compound & space group & method & remark & formation energy referenced to the R3 phases of AlIn3O6 and AlGa3O6 [meV/atom] \\
\hline
GaIn2AlO6 & R3 & PBEsol+D3(BJ) & doubtful: it includes the strain energy of another functional's geometry & 1.772 \\